First-principles data

## Ga₀.₅₆₂₅Al₀.₄₃₇₅As/MgSe₀.₄₃₇₅S₀.₅₆₂₅ heterojunction on a (110) Al₀.₃₇₅Ga₀.₆₂₅As substrate
HSE06+SOC results
E_v(Ga0.5625Al0.4375As) - E_v(MgSe0.4375S0.5625): 2.06 eV
theoretical energy gap of Ga0.5625Al0.4375As: 1.91 eV
theoretical energy gap of MgSe0.4375S0.5625: 3.89 eV

## GaN/In₀.₀₆₂₅Al₀.₁₈₇₅Ga₀.₇₅N heterojunction on a (0001) GaN substrate
HSE06+SOC results
remark: this method failed a lab check: barrier for holes
E_v(GaN) - E_v(In₀.₀₆₂₅Al₀.₁₈₇₅Ga₀.₇₅N): 0.0435 eV

## Pb₀.₅Sr₀.₅ZrO₃/BaZrO₃ heterojunction on a (001) BaZrO₃ substrate
a dielectric-dependent hybrid+SOC results
E_v(Pb0.5Sr0.5ZrO3) - E_v(BaZrO3): 0.879 eV
theoretical energy gap of Pb0.5Sr0.5ZrO3: 4.47 eV
theoretical energy gap of BaZrO₃: 5.16 eV

## Ge/In₀.₁₂₅Ga₀.₈₇₅As₀.₁₂₅P₀.₆₂₅Sb₀.₂₅ heterojunction on a (110) Ge substrate
HSE06+SOC results
E_v(Ge) - E_v(In₀.₁₂₅Ga₀.₈₇₅As₀.₁₂₅P₀.₆₂₅Sb₀.₂₅): 0.466 eV
theoretical energy gap of Ge: 0.716 eV
theoretical energy gap of In₀.₁₂₅Ga₀.₈₇₅As₀.₁₂₅P₀.₆₂₅Sb₀.₂₅: 1.48 eV